Crystal  Space group  Case  Method  Remark  Result
Ga,F-codoped polar orthorhombic Hf0.5Zr0.5O2 (Pca2₁) with Ga on 3.12% of cation sites and F on 1.56% of anion sites  -  unstressed, one Zr16Hf15GaO63F special quasi-random structure, single-domain, long axis labelled 1, positive 3 along the polarization relative to the fluorite parent phase  LDA  not checked against measurements  piezoelectric coefficient e33 -1.66 C m⁻²; piezoelectric coefficient e31 -1.46 C m⁻²; piezoelectric coefficient e32 -1.56 C m⁻²; piezoelectric coefficient e15 -0.27 C m⁻²; piezoelectric coefficient e24 0.73 C m⁻²
OH-terminated α-cristobalite SiO2(101) bearing 4.9 single Si–OH groups per square nanometer  -  F atom (in F4W; bonded to W; one of 2 alike) of the adsorbed product of the step O-H* + O-WF5* → (O)2WF4* + HF (earlier: WF6 binds at O-H and loses F as HF), adsorption density 0.61 nm⁻²  PBEsol ΔSCF on r2SCAN+rVV10 geometries  not checked against measurements; the product may have lower forms; less sure, as electrons probably drifted into a level that the hole pulls down  F 1s core-level shift (CLS) from the line of F bound to W in gas-phase WF6 -1.97 eV
bixbyite In2O3  Ia-3  vanadium (V, which isn't a vacancy) on In's site, charge 0, spin 1, on the In site with 6 O at a mean 2.19 Å, about C2 symmetry, nucleus: In with 6 O at 2.13 to 2.24 Å, 3.82 Å from the atom with the most spin, mean of 2 alike  r2SCAN on HSE06 geometries  the isotropic part lacks core polarization  ¹¹⁵In isotropic hyperfine constant 19.7 MHz; anisotropic ¹¹⁵In hyperfine interaction constant b (A∥ = a + 2b) 0.59 MHz
clean NiO(100) slab  -  etch step *OH + *OH → *O + H2O(g) (H2O forming from OH and a neighbouring OH; once the site has reacted with 2 HBr), 1.38 nm² slab cell  rev-vdW-DF2//r2SCAN+rVV10  not checked against measurements; a higher saddle may lie on the way; includes a rearrangement after desorption; no Hubbard U; the initial surface may have a lower form  overall activation energy with desorption included, taken as the largest climb from any state to a later one 0.83 eV
elementary step Ti(CH2)Cl3* → TiCl3* + CH2* on Ti5Si3(0001) with mixed Si/Ti termination  -  -  harmonic transition-state theory on RPBE//rev-vdW-DF2  the program warned about an electronic state  log10 of the rate constant of the forward reaction in s⁻¹ at 200 °C 13.0; log10 of the rate constant of the forward reaction in s⁻¹ at 300 °C 13.1; log10 of the rate constant of the forward reaction in s⁻¹ at 400 °C 13.1; log10(k_rev/s⁻¹) at 300 °C, per site at unit coverages 0.1
reaction Ti(CH3CH(CH3)O)4* → Ti(CH3CH(CH3)O)3(CH3C(CH3)O)* + H* on Si-terminated C54-TiSi2(111) precovered with 3.3 N(CH3)2 per nm²  -  slab cell with a surface area of 1.82 nm²  RPBE//rev-vdW-DF2  -  transition-state level on the energy profile, with the gas-phase reactant as zero 2.20 eV
NbB2  No. 191  added Sb atom, having replaced one B by kick-out, that B pushed off its site  r²SCAN  -  Sb site moment, m(Sb) 0 Bohr magnetons; V_rel 32.2 Å3; shortest antimony-boron distance 2.12 Å; shortest antimony-niobium distance 2.67 Å
gaseous TiCl2(OMe)2  -  name: dichlorodimethoxotitanium  binary-encounter-Bethe (BEB) theory on G0W0 levels//ωB97X-D3(BJ)  not checked against measurements  peak electron-impact TICS 19.8 Å²; electron energy at the peak of the ionisation cross section 78 eV